Task: estimate the LAK on r2SCAN geometries result for an O atom (bonded to 2 In and 2 Zn at 1.94 to 2.28 Å) in amorphous 2:1:3 indium-gallium-zinc oxide (no defects, quench #6) (remark: such values missed their lab check; a learned potential made the glass).
Answer: ¹⁷O quadrupole coupling C_Q (eQV_zz/h) 1.39 MHz

Task: estimate the harmonic transition-state theory on rev-vdW-DF2 result for HCOOH* → CHOH* + O* on Pt(111) (remark: this method missed its lab check on barriers).
Answer: log10 kf(200 °C) in s⁻¹ -3.7, log10 kf(300 °C) in s⁻¹ -1.0, log10 kf(400 °C) in s⁻¹ 0.9, log10 of the reverse rate constant in s⁻¹ at 300 °C, per site at unit coverages 6.4 and log10 γ at 300 °C, γ = reaction probability per gas-surface collision -12.2

Task: estimate the r2SCAN result for bromine diffusing interstitially in cubic IrAl (Pm3̄m) (Br surrounded by 4 Al and 2 Ir at the rate-determining saddle point for three-dimensional diffusion) (remark: the real crystal is probably full of vacancies, unlike this ideal one).
Answer: lower local-mode energy ħω_⊥ of bromine transverse to the path (frozen host) 37 meV and higher Br vibrational frequency ħω normal to the jump path in a rigid host lattice 47 meV

Q: What does HSE06 give for a regular Si-Si bond with added 2 H near the interface of SiO2 on relaxed Si0.25Ge0.75(001) (0.7 Å into the Si0.25Ge0.75 from interface 2) (remark: one site in one model; the passivant doesn't stay bonded at the defect; the defect moves or rebonds away from this site)?
A: The total spin magnetization in charge state +1 is 1 Bohr magnetons and the maximum Hirshfeld spin moment on a single atom (Si), charge state +1 is 0.48 Bohr magnetons.